DFT results

Calculations on a vacuum-separated Hf0.5Zr0.5O2 (211) slab containing 4 cation planes and constructed from the antipolar orthorhombic structure (space group Pbca) (indices based on a 10.0 × 5.2 × 5.1 Å unit cell, layered Hf/Zr ordering, bare surfaces) with LDA on r2SCAN+rVV10 geometries (remark: not checked against measurements) yield a γ_surf (mean of both faces) of 1.49 J/m2, a total energy relative to the bulk m-phase (P21/c) of 551.5 meV per cation, a bulk energy of the parent phase with respect to monoclinic P21/c bulk of 26.8 meV per cation and an absolute difference in E_vac between the top and bottom surfaces of 0.02 eV.

Calculations on a free-standing (001) slab of tetragonal (P42/nmc) HfO2 with 6 cation layers (orientation referred to a 3.6 Å × 3.6 Å × 5.2 Å cell, in-plane strain εxx = εyy = +3%, uncovered faces, symmetry kept fixed) with r2SCAN on r2SCAN+rVV10 geometries (remark: not checked against measurements; keeps its phase only while its symmetry is held) yield a γ_surf (mean of both faces, relative to the equally strained crystal) of 1.49 J/m2, a total energy referenced to the zero-strain bulk monoclinic phase (space group P21/c) of 661.8 meV per cation and an absolute difference in E_vac between the top and bottom surfaces of 0.00 eV.

With LDA on r2SCAN+rVV10 geometries, we obtain for a free-standing ZrO2 slab (parent phase: monoclinic P21/c, orientation: (001), cation layers: 6) (4 H2O adsorbed on each surface per 27 Å² cell) (remark: the same calculation in r2SCAN+rVV10 missed its lab check) a γ_surf (mean of both faces, relative to the crystal and free H2O at 0 K) of -1.72 J/m2 and an adsorption energy per H2O relative to the bare film (negative if favorable) of -1.489 eV.